According to DFT (r2SCAN), Ti<sub>5</sub>Mn<sub>4</sub>Co (space group P4/mmm, tetragonal) (remark: doubtful) has a magnetic moment of 0.3 μB/atom. According to DFT (PBEsol), BaEuH<sub>2</sub>Cl<sub>2</sub> (space group Imma, orthorhombic) has a magnetic moment of 1.2 μB/atom. According to TASK, a (10-10)-oriented surface of FePt<sub>3</sub> (space group P6<sub>3</sub>/mmc, hexagonal) (slab thickness = 9.5 Å) has a magnetic moment of 1.2 μB/atom. According to rev-vdW-DF2, Cu<sub>3</sub>NiO<sub>4</sub> (space group Fmmm, orthorhombic) has a magnetic moment of 0.1 μB/atom. According to DFT (PBEsol), Mn<sub>3</sub>Ge (space group Pm-3n, cubic) has a magnetic moment of 0.5 μB/atom. Measurements on Mn3Ge (D0_22, I4/mmm) find a saturation moment per atom of 0.23 μB (298 K, composition Mn3.4Ge). At the vdW-DF level, a (110)-oriented surface of FeIr<sub>2</sub>Ni<sub>8</sub> (space group C2/m, monoclinic) (slab thickness = 10.3 Å) shows a magnetic moment of 0.7 μB/atom. At the hybrid DFT (HSE06) level, M-DyNbO<sub>4</sub> shows a magnetic moment of 0.8 μB/atom. According to DFT-LDA, the (100) surface of URu2Si2 (space group I4/mmm) (4.1 Å film) (remark: not the ground state) has a magnetic moment of 0.4 μB/atom. According to DFT (PBEsol), MnCuFe<sub>3</sub>Al<sub>3</sub> (space group Imm2, orthorhombic) has a magnetic moment of 0.5 μB/atom. According to DFT (r2SCAN), Re6Fe6Al3Ga (space group Fmm2) has a magnetic moment of 1.0 μB/atom. At the LDA+SOC level, a thin (0001)-oriented layer of HfTa<sub>2</sub>Nb<sub>2</sub> (~10 Å thick, indexed on the ordered crystal's axes, outermost Ta replaced by V) shows a magnetic moment of 0.2 μB/atom. At the hybrid DFT (HSE06) level, Cs2ScCoBr6 (space group P-3m1) shows a magnetic moment of 0.2 μB/atom. At the DFT (r2SCAN) level, a (11-20)-oriented surface of CrN<sub>2</sub> (space group P-6m2, hexagonal) (slab thickness = 5.4 Å) (remark: doubtful) shows a magnetic moment of 0.3 μB/atom. According to hybrid DFT (HSE06), a (010)-oriented surface of FePd<sub>2</sub>Ni<sub>6</sub> (space group C2/m, monoclinic) (slab thickness = 5.3 Å) has a magnetic moment of 1.1 μB/atom. At the SCAN level, MnRuBi<sub>2</sub>P<sub>2</sub> (space group Pm, monoclinic) shows a magnetic moment of 0.6 μB/atom. At the DFT (PBEsol) level, Fe<sub>8</sub>N (space group I4/mmm, tetragonal) shows a magnetic moment of 2.0 μB/atom. Experiment gives it a saturation moment per atom of 2.58 μB (α'', body-centred tetragonal, per Fe atom). At the DFT (r2SCAN) level, a (010)-oriented surface of Ag<sub>2</sub>Cu<sub>2</sub>TeO<sub>6</sub> (space group C2/m, monoclinic) (slab thickness = 4.4 Å) (remark: not the ground state) shows a magnetic moment of 0.2 μB/atom. At the DFT (r2SCAN) level, Rb2PuO2Br4 (space group C2/m) shows a magnetic moment of 0.2 μB/atom. At the hybrid DFT (HSE06) level, PtNi<sub>4</sub> (space group I4/m, tetragonal) shows a magnetic moment of 0.8 μB/atom. At the HSE12s level, a (110)-oriented surface of Heusler NbCo<sub>2</sub>Al (space group Fm-3m, cubic) (slab thickness = 8.3 Å) shows a magnetic moment of 0.6 μB/atom. According to DFT (r2SCAN), a (010)-oriented surface of NbFeP (space group Pnma, orthorhombic) (slab thickness = 5.3 Å) has a magnetic moment of 0.6 μB/atom. At the DFT (PBEsol) level, TbAl<sub>2</sub>Ge<sub>2</sub> (space group P-3m1, trigonal) shows a magnetic moment of 1.2 μB/atom. At the DFT (PBEsol) level, a (110)-oriented surface of CoNi<sub>3</sub>Cu<sub>2</sub> (space group P4mm, tetragonal) (slab thickness = 3.5 Å) shows a magnetic moment of 0.6 μB/atom. According to HLE16, Na3LiMn2Br4Cl4 (space group Pm) has a magnetic moment of 0.7 μB/atom.